{"formula": "near-interfacial regular Hf-O bond in model 2 of the amorphous HfO2/SiO2 stack, both layers being amorphous", "case": "0.9 Å into the amorphous HfO2 from interface 1, total charge 0, reaction: among the atoms of Hf-O + H2, a step that breaks Hf-O and H-H and forms Hf-O, Hf-H, Hf-O and O-H", "xc": "r2SCAN", "remark": "one path at one site in one model; may include a change elsewhere in the stack; the end differs between HSE06 and r2SCAN; not checked against measurements", "ΔE = E_final − E_initial [eV]": 0.48}
{"formula": "GaN", "case": "Tc at the Ga position, charge +2, spin 1, about C3v symmetry, nucleus: N with 1 Tc at 1.90 Å and 3 Ga at 2.02 to 2.04 Å, 1.9 Å from the atom with the most spin, mean of 3 alike", "xc": "HSE06", "¹⁴N HFC principal value Aii (lowest in magnitude) [MHz]": -0.29, "¹⁴N A-tensor eigenvalue of intermediate magnitude [MHz]": 0.66, "principal ¹⁴N hyperfine coupling constant of largest magnitude [MHz]": -4.29, "core polarisation term of the ¹⁴N isotropic HFCC [MHz]": -1.31}
{"formula": "yttrium-doped InAs (F-43m) with a dopant concentration of 5.6×10²⁰ atoms/cm³ (3.12% of the indium replaced)", "case": "periodic array of neutral dopants, at the undoped r2SCAN+rVV10 lattice, no spin-orbit coupling", "xc": "HSE06 on r2SCAN geometries", "remark": "this method missed its lab check", "calculated doping-induced band gap change between the host-like band edges [eV]": 0.153}
{"formula": "initially bare tetragonal SrTiO3(001), SrO-ended, after replacing 7.4 O per nm² by S", "case": "1.21 nm² cell", "xc": "r2SCAN+rVV10", "remark": "a rebuilt layer, which a real surface needn't reach", "pre-modification mean Bader charge, lifted surface Sr bonded to 5 added S [e]": 1.61, "average Bader atomic charge after the modification, for lifted surface Sr bonded to 5 of the added S [e]": 1.54}
{"formula": "initially bare InP(110), after adsorbing 1.4 I per nm²", "case": "1.47 nm² cell", "xc": "RPBE//r2SCAN+rVV10", "remark": "r2SCAN+rVV10 missed its lab check on level shifts", "ΔV_vac relative to the unmodified surface, referenced to the bulk-like potential in the slab interior [eV]": 0.32}
{"formula": "Cu", "sg": "Fm-3m", "case": "cleavage through a sheet of Mn on Cu sites in the (111) plane, 18.09 Mn per nm² or 1 per primitive cell of the plane, neutral cell, cut between atomic planes 2.06 Å apart", "xc": "r2SCAN+rVV10 on r2SCAN geometries", "remark": "the same calculation in r2SCAN missed its lab check", "E_seg per Mn atom (bulk → relaxed cleavage surface, negative values weaken cohesion) [eV]": 0.09, "relaxed (W_sep − W_sep,pure)/W_sep,pure [%]": 7.0}
{"formula": "Ti5Si3", "sg": "#193", "case": "H bound to the Si vacancy, H next to 3 Ti, including the vacancy's formation, H taken from H2 gas, removed Si referred to the pure element", "xc": "RPBE on rescaled r2SCAN geometries", "remark": "not checked against measurements", "heat of solution without zero-point correction [eV]": 2.97, "heat of solution with the ZPE correction calculated in r2SCAN [eV]": 3.03}
{"formula": "F-covered α-cristobalite SiO2(101) (4.9 F atoms/nm²)", "case": "one impact of a neutral 50 eV Ar atom, incident along the normal, on a line that passes 0.67 Å from F 0.9 Å above the top and 1.21 Å from Si 0.6 Å below the top, slab at 0 K", "xc": "r2SCAN molecular dynamics", "remark": "one trajectory, not a mean", "largest depth attained by Ar along the inward normal from the uppermost host atom (negative above it) [Å]": 0.07, "nearest approach of the impinging particle to any fluorine atom [Å]": 1.40, "nearest approach of the impinging particle to any oxygen atom [Å]": 1.91, "nearest approach of the impinging particle to any silicon atom [Å]": 1.68, "largest recoil energy imparted to any one silicon atom of the target [eV]": 12.51, "largest recoil energy imparted to any one oxygen atom of the target [eV]": 5.66}
{"formula": "a-InGaZnO4 obtained at a quenching rate of 3 K ps⁻¹", "case": "In atom (neighbours O at 2.04, 2.08, 2.10 and 2.12 Å; nearest metal Zn at 3.16 Å; 3.95 Å from the defect) at an O vacancy (charge +2; the missing O was bonded to 3 Ga; nearest metals Ga at 1.6 Å, Ga at 2.1 Å, Ga at 2.7 Å, Ga at 2.7 Å and In at 3.2 Å)", "xc": "LAK ΔSCF on r2SCAN geometries", "remark": "not checked against measurements; a learned potential made the glass; includes a lasting rearrangement of the glass; without the cell's charged background, about 0.2 eV higher per unit of positive charge", "In 3d core-level shift (CLS) from the mean In binding energy in the pristine film [eV]": 0.28}
{"formula": "*BHI2 → *BHI + *I over Mo(110)", "xc": "RPBE//rev-vdW-DF2", "remark": "no saddle, as the path falls straight to the products; further bonds break past the saddle", "Ea along the proposed path (from the adsorbed reactant) [eV]": 0.11, "highest energy on the proposed pathway, relative to the vapor-phase reactant [eV]": -0.22}
{"formula": "bare Ir(111)", "case": "Cl atom (bonded to 3 Ir of the surface) of the adsorbed product of the step MoCl5 → MoCl4* + Cl*, coverage 0.98 per nm²", "xc": "r2SCAN+rVV10", "remark": "the product may have lower forms", "shortest adsorbate–surface Cl–Ir distance [Å]": 2.49, "distance from Cl to the farthest surface Ir atom bonded to it [Å]": 2.51, "height z (z = 0 at the top heavy atom of the adsorbate-free surface) [Å]": 1.9}
{"formula": "adsorbate-free Al(111) surface", "case": "ordered monolayer of the phosphonic acid C7H9O3P (R-PO(OH)2 → RPO3H* + ½ H2, R = benzyl), 4.15 molecules per nm², 2 per cell", "xc": "rev-vdW-DF2", "remark": "not checked against measurements", "WF of the uncoated surface [eV]": 4.23}
{"formula": "gas-phase metathesis CpMo(CO)₂(C₃H₅) + SiH(CH3)3 → CpMo(CO)₂H + Si(CH2CHCH2)(CH3)3", "xc": "r2SCAN-D4//ωB97X-D3(BJ)", "remark": "not checked against measurements", "heat of reaction ΔH at 298 K [kJ mol⁻¹]": 144.8}
{"formula": "amorphous Ga-Zn oxide (Ga:Zn = 2:1)", "case": "Ga atom (bonded to 4 O; 2.45 Å from the defect) at interstitial H (charge -1; as a hydroxyl; nearest metals Ga at 2.4 Å, Zn at 2.6 Å, Zn at 2.7 Å, Zn at 3.1 Å and Ga at 3.2 Å)", "xc": "r2SCAN", "remark": "such values missed their lab check; a learned potential made the glass; metals trap two of the electrons; the sign means little, as η is near 1", "C_Q(⁷¹Ga) [MHz]": 16.7, "ηQ": 0.96}
{"formula": "an extra Cl atom in amorphous Ru80P20", "case": "in one cell, at the most stable site, with nearby atoms Ru 2.34, Ru 2.37, Ru 2.40, Ru 2.54, Ru 2.62, Ru 2.98 Å away", "xc": "r2SCAN", "remark": "a most stable site has a host atom moved to another place, and a lower one may have been missed; a learned potential made the glass", "chlorine vibrational wavenumber in the fixed host (lowest of three modes) [1/cm]": 184, "frozen-host Cl vibrational frequency ν2 (second of three in ascending order) [1/cm]": 261, "ν_max of the three Cl modes (host fixed) [1/cm]": 298}
{"formula": "added Ir atom in a-TiSi2O6", "case": "charge 0, mean over cells' lowest sites", "xc": "PBEsol on r2SCAN geometries", "remark": "not checked against measurements; a learned potential made the glass; the glass settled further in some cells", "solution energy with bulk iridium as the reference state [eV]": 3.71, "solution energy referenced to the isolated Ir atom [eV]": -4.67}
{"formula": "Si(001) with an overlayer of Si4O5N2", "case": "added S atom (bonded to 2 Si at 2.10 to 2.12 Å with an angle of 95°; 4.0 Å into the amorphous Si4O5N2 from the interface) at an N dangling bond (backed by two Si) with S in place of the N (charge 0; 4.0 Å into the amorphous Si4O5N2 from the interface) in a stack", "xc": "r2SCAN ΔSCF on HSE06 geometries", "remark": "atoms' shifts narrowly missed their lab check; one small model of the interface", "S 2p3/2 BE (vs. Si VBM, calibrated to one measured peak) [eV]": 162.13}
{"formula": "the aqueous oxidation of the Si-Si bond of Si(OH)3-SiH2PH2 (a cluster model of phosphorus-doped silicon) by H2O2", "case": "3 further explicit waters, etchant at 1 mol/L, an alternative to the lowest path found, multistep oxidation", "xc": "LC-ωPBE-D3(BJ)/SMD//B3LYP-D4", "remark": "this method missed its lab check", "Gibbs free energy of activation ΔG‡ at 25 °C for the greatest climb from the reactants or any previously reached minimum [kJ mol⁻¹]": 127.2}
{"formula": "the gas-phase protolysis SiF4 + CH3C(O)OH → SiF3OC(CH3)(O) + HF", "xc": "transition-state theory with Eckart tunneling on ωB97M-V//ωB97X-D3(BJ)", "remark": "this method missed its lab check on rates; part of the path wasn't followed, so the barrier may be higher", "high-pressure-limit log₁₀(reaction efficiency per collision) at 100 °C": -10.0, "high-pressure-limit log₁₀(reaction efficiency per collision) at 200 °C": -9.0, "high-pressure-limit log₁₀(reaction efficiency per collision) at 300 °C": -8.3, "high-pressure-limit log₁₀(reaction efficiency per collision) at 400 °C": -7.7}
{"formula": "otherwise clean Si(001)-2×1, with its top layer of Ge", "case": "reaction SnH2* → SnH* + H* (decomposition of an adsorbed fragment; the group's H moves to a surface Ge atom that is bonded to its site) bridging neighbouring atoms of two dimers in one row (Ge and Ge), 2.36 nm² cell", "xc": "transition-state theory on r2SCAN+rVV10", "remark": "this method missed its lab check on barriers; the reference surface relaxed to a lower form", "log₁₀[k(400 °C)/s⁻¹] for the barrier-crossing step": 9.0, "log₁₀[k(600 °C)/s⁻¹] for the barrier-crossing step": 9.8, "log₁₀[k(800 °C)/s⁻¹] for the barrier-crossing step": 10.4, "log₁₀[k(1000 °C)/s⁻¹] for the barrier-crossing step": 10.7}
{"formula": "WC", "sg": "#187", "case": "Cl bound to the C vacancy, Cl next to 6 W and 8 C", "xc": "r2SCAN", "ħω_min of the three Cl normal modes (frozen host) [meV]": 54, "intermediate ħω of the three localized Cl modes in a rigid host lattice [meV]": 54, "energy of the highest of the three local vibrational modes of Cl in a frozen host lattice [meV]": 56}
{"formula": "Sr4Hf3O10 in the Ruddlesden-Popper structure", "case": "(001) film at 0% biaxial strain, space group P21/c, the ideal Ruddlesden-Popper cell's axes a ≤ b, single domain at 0 K and fixed strain", "xc": "LDA", "remark": "not checked against measurements; the Ruddlesden-Popper cell can't hold tilts that may lower it", "average static dielectric constant": 24.5, "through-thickness static relative permittivity": 19.2, "zero-frequency relative permittivity along a": 27.1, "εb(0)": 27.1, "c-axis static dielectric constant": 19.2}
{"formula": "bare tungsten (110) substrate", "case": "band of the rock of CH3 bonded to Si (mixed with the rock of CH3 bonded to Si and W; the higher in wavenumber of 2 such; one mode per cell) at the reacting site after the step SiMe3(NMe2) → SiMe3* + NMe2*, 1.1 nm² cell", "xc": "PBEsol", "remark": "such values missed their lab check in r2SCAN+rVV10; the product may have lower forms", "ν̃_harm [1/cm]": 786}
{"formula": "fluorine substituting for oxygen in amorphous indium gallium zinc oxide (In:Ga:Zn = 10:1:1)", "case": "at an O site originally bonded to Ga at 1.84 Å, In at 2.04 Å, In at 2.14 Å", "xc": "HSE06", "remark": "a learned potential made the glass; not checked against measurements; one site in one model", "Fermi level, counted upwards from the conduction band minimum, at which the ion takes two electrons and parts into a neutral O vacancy and a distant ion (charge +1) [eV]": 0.44}
{"formula": "shorted FeCAP made of (001)-oriented Pca21 Hf0.5Zr0.5O2 and (111)-oriented, titanium-terminated TiN electrodes", "case": "8 cation planes thick, ordered alloy, rock-salt TiN strained to fit the film, abrupt single-domain model, polarization counted from cubic fluorite, with 1/2 N added for each outermost cation at its top interface, at the top electrode", "xc": "r2SCAN+rVV10", "remark": "this method missed its lab check; a band edge is near the Fermi level in r2SCAN+rVV10, so carriers may spill into the film; electrons in the film probably pin an interface's barrier; includes any change in the interface's bonding", "ΔφBn on switching P from pointing toward the electrode to pointing away from it [eV]": 0.94}
{"formula": "m-HfO2", "case": "C-Zr pair (C_O–Zr_Hf), charge +3, spin 1/2, on the O site with 3 Hf at a mean 2.08 Å, about C1 symmetry, nucleus: O with 4 Hf at 2.12 to 2.28 Å, 2.52 Å from the atom with the most spin", "xc": "r2SCAN on HSE06 geometries", "¹⁷O nuclear quadrupole coupling e²Qq/h [MHz]": -1.03, "net spin within the atom's Voronoi cell [electrons]": 0.026}
{"formula": "an adlayer of Cp on Al/Cu-terminated θ-CuAl2(101)", "case": "1.88 nm² cell", "xc": "r2SCAN+rVV10//rev-vdW-DF2", "remark": "not checked against measurements; the surface itself rearranges", "average formation energy per adsorbate with respect to CH4 and H2 gases, 3.7 adsorbates/nm² [eV]": 6.11}
{"formula": "SiH2Cl adsorbed on Ru/Si-terminated CsCl-type RuSi(110) precovered with 6.2 CO per nm²", "case": "0.97 nm² cell", "xc": "rev-vdW-DF2", "remark": "this method missed its lab check on clean surfaces", "formation energy relative to SiH4(g), HCl(g) and H2(g) [eV]": -1.92, "change in adsorption energy relative to the clean surface (positive = weaker binding) [eV]": 0.31}
{"formula": "supported In_4 cluster on bare GaAs(110)", "case": "lowest form found, unreacted with the surface", "xc": "r2SCAN+rVV10", "remark": "this method missed its lab check; the flat form isn't level", "energy gain per atom on clustering of isolated adatoms (positive if clustering is favourable) [eV]": 0.28, "detachment energy of one atom to an isolated adatom [eV]": 0.44, "binding energy per atom relative to free atoms (positive = bound) [eV]": 2.35, "energy cost of dividing into two surface-bound clusters with 2 and 2 atoms [eV]": 0.62}
{"formula": "gaseous VO", "case": "name: vanadium monoxide", "xc": "B2GP-PLYP-D3(BJ)//ωB97X-D3(BJ)", "remark": "this method's mean absolute error is over its lab check's limit; spin-contaminated", "adiabatic electron affinity [eV]": 0.96}
{"formula": "C", "sg": "#227", "case": "Ag at an interstitial site", "xc": "HSE06", "remark": "a lower state may be missing; not converged with the cell's size; less sure for a partly filled d or f shell; the host's gap may be too narrow; this method missed its lab check", "transition level ε(0/-) measured from the VBM [eV]": 2.85, "transition level ε(0/-) measured down from the CBM [eV]": 2.45}
{"formula": "Be-doped antipolar orthorhombic Pbca HfO2 with 3.12% Be on the cation sites and 1.56% charge-compensating O vacancies on the O sites", "case": "clamped to the polar phase's (111) plane at 0% biaxial strain, in its own lowest orientation, one quasi-random Hf31BeO63 cell", "xc": "PBEsol", "remark": "not checked against measurements", "shortest lattice parameter of the pseudocubic cell [Å]": 5.012, "intermediate edge length of the pseudocubic cell [Å]": 5.032, "longest edge of the pseudocubic cell [Å]": 5.224}